First-principles data

## clean wurtzite ZnO(10-10), Cl atom (in Cl3Si; bonded to Si; Cl-Si 2.02 Å; one of 2 alike) of the adsorbed product of the step Si2Cl6 → SiCl3* + SiCl3* (SiCl3 = trichlorosilyl), coverage 0.75 per nm²
HSE06 ΔSCF on r²SCAN+rVV10 geometries results
remark: its lab check passed, but had no case like this; the product may have lower forms
Cl 2p3/2 binding energy (referenced to the vacuum level of the adsorbate-free surface, calibrated to one measured line): 205.47 eV

## bare Si0.5Ge0.5(100), with buckled dimers (p(2×2)), Cl atom (bonded to Ta; Cl-Ta 2.25 Å) of intact adsorbed TaCl5, coverage 0.82 per nm²
r²SCAN ΔSCF on r²SCAN+rVV10 geometries results
remark: its lab check passed, but had no case like this; one random arrangement of the alloy; partly dissociated, with a bond stretched by over 18%; less sure, as electrons probably drifted into a level that the hole pulls down
Cl 2p3/2 binding energy (referenced to the vacuum level of the adsorbate-free surface, calibrated to one measured line): 204.69 eV

## bare GaAs(110), Cl atom (bonded to Cl, and to Ga of the surface) of intact adsorbed Cl2, coverage 0.74 per nm²
r²SCAN ΔSCF on r²SCAN+rVV10 geometries results
remark: its lab check passed, but had no case like this; at best metastable, as a reacted form is lower; less sure, as electrons probably drifted into a level that the hole pulls down
Cl 2p3/2 binding energy (referenced to the vacuum level of the adsorbate-free surface, calibrated to one measured line): 203.85 eV

## bare, unpassivated (001) surface of the monoclinic polymorph of HfO2, Cl atom (bonded to 2 Hf of the surface) of reacted AlCl3 (split into AlCl2 (on Hf and O) and Cl (on Hf)), coverage 0.95 per nm²
PBEsol ΔSCF on r²SCAN+rVV10 geometries results
remark: its lab check passed, but had no case like this; the surface is metastable, as it has a lower form; other products may be lower
Cl 2p3/2 binding energy (referenced to the vacuum level of the adsorbate-free surface, calibrated to one measured line): 204.84 eV

## hydroxylated monoclinic ZrO2 (-111) facet with 4.5 μ-OH groups per nm², Cl atom (in Cl4Ta; bonded to Ta, and to Zr of the surface; accepting an H bond from O; Cl-Ta 2.63 Å, Cl-surface Zr 2.75 Å) of the adsorbed product of the step O-H* + TaCl5 → O-TaCl4* + HCl, coverage 0.75 per nm²
r²SCAN ΔSCF on r²SCAN+rVV10 geometries results
remark: its lab check passed, but had no case like this; the product may have lower forms
Cl 2p3/2 binding energy (referenced to the vacuum level of the adsorbate-free surface, calibrated to one measured line): 203.10 eV

## low-cristobalite SiO2 (101) facet terminated by single silanols at 4.9/nm², Cl atom (bonded to Mo) of intact adsorbed MoCl5, coverage 0.61 per nm²
r²SCAN ΔSCF on r²SCAN+rVV10 geometries results
remark: its lab check passed, but had no case like this
Cl 2p3/2 binding energy (referenced to the vacuum level of the adsorbate-free surface, calibrated to one measured line): 205.21 eV

## AlN(0001) with 75% OH and 25% H2O on the top-layer Al sites, Cl atom (no bond to the surface; accepting 3 H bonds from O) of reacted SiH2Cl2 (split into ClH2Si (on O) and Cl (with no bond to the surface)), coverage 1.00 per nm²
PBEsol ΔSCF on r²SCAN+rVV10 geometries results
remark: its lab check passed, but had no case like this; the slab has an unscreened polarization field; the surface is metastable, as it has a lower form; the slab's own field lowers the top's lines by roughly 0.55 eV against the substrate's; other products may be lower
Cl 2p3/2 binding energy (referenced to the vacuum level of the adsorbate-free surface, calibrated to one measured line): 202.45 eV

## clean Ge(100)-p(2×2) with buckled dimers, Cl atom (bonded to Ge of the surface) of reacted PCl3 (split into Cl2P (on Ge) and Cl (on Ge)), coverage 0.78 per nm²
HSE06 ΔSCF on r²SCAN+rVV10 geometries results
remark: its lab check passed, but had no case like this; other products may be lower
Cl 2p3/2 binding energy (referenced to the vacuum level of the adsorbate-free surface, calibrated to one measured line): 203.05 eV